First-principles data

With PBE, we obtain for PbSSnTe in R3m, No. 160 an average volume per atom of 40 Å3/atom.
Calculations on antimony telluride (Sb2Te3) in Immm, No. 71 (at 2 GPa) with rev-vdW-DF2 (remark: doubtful) yield an electronic density of states near the Fermi level (within about 0.2 eV) of 0.638 states/eV per atom and a H − H(R-3m) of 92.85 meV per atom.
Calculations on Cd2Na in Fd-3m, No. 227 with PBE yield an electronic density of states near the Fermi level (within about 0.2 eV) of 0.335 states/eV per atom.
Calculations on CaCu2O4Sr in I4/mmm, No. 139 (+1% biaxial strain in the (001) plane) with CHGNet 0.3.0 (machine-learned potential) yield an E(ε) − E(0) of 2.530 meV per atom and an avg. in-plane stress (+ = tension) of 3.172 GPa.
With PET-OMat-S (machine-learned potential), we obtain for CoCu2Ni2 in R3m, No. 160 a heat of formation of 0.0 eV/atom.
Calculations on ReTa in Cmmm, No. 65 (+1% uniaxial strain along [010]) with PBE yield an average volume per atom of 16 Å3/atom.
Calculations on a 2D sheet of S2Se2SnTa (-1.6% biaxial strain in its plane) with SevenNet-l3i5 (machine-learned potential) yield an E(ε) − E(0) of 3.754 meV per atom and a mean normal membrane stress (tension positive) of -0.987 N/m.
With PBEsol, we obtain for Ir2PtRuSi4 in Pm, No. 6 an average volume per atom of 14 Å3/atom.
Calculations on Ni3Sn in Fm-3m, No. 225 with LAK yield an electronic density of states near the Fermi level (within about 0.2 eV) of 0.711 states/eV per atom and an average band velocity magnitude at EF of 4.686 10⁵ m/s.
With LDA, we obtain for Hf2ZrTiSe8 in P-3m1 (+2.4% biaxial strain in the (0001) plane, other dimensions held) (remark: doubtful: the gap is so narrow that the bands may be crossed or inverted) a calculated Eg of 0.1 eV.
With PET-OMAD-S (machine-learned potential), we obtain for H6HgSr2 in I4/mmm, No. 139 a lowest optical phonon frequency at Γ (imaginary shown as negative) of -292.1 cm⁻¹.
With PET-OMat-S (machine-learned potential), we obtain for Nb3P4Ta in C2/m, No. 12 an average volume per atom of 17 Å3/atom.
With LDA, we obtain for CdGeN2 in P3m1 (+1% biaxial strain in the (10-10) plane) an average volume per atom of 13 Å3/atom.
Calculations on Al2O6SrZr in R32, No. 155 with HSE06@PBE yield a calculated min. direct gap of 5.467 eV.
Calculations on AlCoNbRu in P4mm, No. 99 (-0.8% biaxial strain in the (001) plane) with SevenNet-0 (machine-learned potential) (remark: doubtful: it relaxed to a cell whose proportions differ from the given one's by over 8%) yield an E(ε) − E(0) of 0.654 meV per atom and an avg. in-plane stress (+ = tension) of -0.943 GPa.
Calculations on Ba2HfO6Zr in Fm-3m, No. 225 (at 6 GPa) with PBE yield a D_calc of 7.341 g/cm3, an average nearest-neighbor distance of 2.251 Å and an average Ba-site bond length (3 nearest neighbors) of 2.947 Å.